Calculated properties

Formula  Case  Method  Remark  Result
MoCl5 adsorbed on Mo(321) already carrying 10.8 H adatoms per square nanometre  surface cell area 1.11 nm²  rev-vdW-DF2  this method missed its lab check on clean surfaces; the layer rearranges into a higher form than its reference, and a lower one may exist; it may split as it lands  adsorption energy (negative if bound) -4.94 eV
SiH3(NMe2) adsorbed on bare β-Si3N4(0001)  coverage 0.67 × 10¹⁴ cm⁻², molecular state  r2SCAN+rVV10  not checked against measurements; the surface is metastable, as it has a lower form; at best metastable, as a reacted form is lower in r2SCAN+rVV10  adsorption energy (negative if bound) -2.26 eV
O atom adsorbed on H-terminated Co(0001) (one H per fcc hollow)  adsorbate surface density 1.19 × 10¹⁸ m⁻²  vdW-DF2  not checked against measurements; at best metastable, as a reacted form is lower in r2SCAN+rVV10; a bond of the surface opens  adsorption energy (negative if bound) -3.85 eV; adsorption energy (against half a free O2 molecule) -1.16 eV
HCl adsorbed on α-quartz SiO2(10-10) with 7.6 vicinal silanols per nm²  coverage 0.76 per nm², intact  RPA@PBEsol//r2SCAN+rVV10  not checked against measurements  adsorption energy (negative if bound) -0.20 eV
adsorption structure of H2S on bare, non-hydroxylated β-Ga2O3(010)  coverage 0.73 × 10¹⁴ cm⁻², molecular state  ωB97M-V//r2SCAN+rVV10  not checked against measurements; the surface is metastable, as it has a lower form; at best metastable, as a reacted form is lower in r2SCAN+rVV10  adsorption energy (negative if bound) -0.90 eV
HCl on clean diamond(100) with an (2×1) reconstruction of unbuckled dimers  coverage 0.99 × 10¹⁴ cm⁻², molecular state  RPA@PBEsol//r2SCAN+rVV10  not checked against measurements; at best metastable, as a reacted form is lower in r2SCAN+rVV10  adsorption energy (negative if bound) -0.04 eV
acetic acid adsorbed on bare α-Al2O3(0001)  coverage 0.73 × 10¹⁴ cm⁻², molecular state  ωB97M-V//r2SCAN+rVV10  at best metastable, as a reacted form is lower in r2SCAN+rVV10  adsorption energy (negative if bound) -1.69 eV
SiH2Cl2/AlN(10-10) adsorption system with a bare substrate  coverage 1.08 × 10¹⁴ cm⁻², molecular state  RPBE-D3//r2SCAN+rVV10  not checked against measurements; at best metastable, as a reacted form is lower in r2SCAN+rVV10  adsorption energy (negative if bound) -0.77 eV
ZrCp(NMe2)3 adsorbed on bare anatase TiO2(101)  coverage 0.52 × 10¹⁴ cm⁻², molecular state  RPBE-D3//r2SCAN+rVV10  not checked against measurements  adsorption energy (negative if bound) -1.23 eV
CH3 adsorbed on bare C54-TiSi2(001)  coverage 0.64 per nm², intact  RPBE  not checked against measurements; the thin slab distorts; the surface is metastable, as it has a lower form  adsorption energy (negative if bound) -1.85 eV
tricarbonyl(1,3-cyclohexadiene)ruthenium adsorbed on Si(100)-(2×1), with one Cl on each dimer atom  coverage 0.85 × 10¹⁴ cm⁻², molecular state  HSE06-D3//r2SCAN+rVV10  not checked against measurements  adsorption energy (negative if bound) -0.50 eV
H2S adsorbed on bare 4H-SiC(11-20)  coverage 0.93 × 10¹⁴ cm⁻², molecular state  HSE06-D3//r2SCAN+rVV10  the same calculation in r2SCAN+rVV10 missed its lab check; at best metastable, as a reacted form is lower in r2SCAN+rVV10  adsorption energy (negative if bound) -1.30 eV